DFT results

diamond cubic Si [Fd-3m], aluminum–indium complex (Al_Si–In_Si), charge -1, spin 1/2, about C3v symmetry, nucleus: Si with 4 Si at 2.35 to 2.36 Å, 5.81 Å from the atom with the most spin, mean of 3 alike / HSE / N↑ − N↓ in the atom's Voronoi cell 0.012 electrons / local s-channel spin population (PAW-sphere projection) 0.001 electrons / net p-electron spin within the atom's projector augmented-wave sphere 0.005 electrons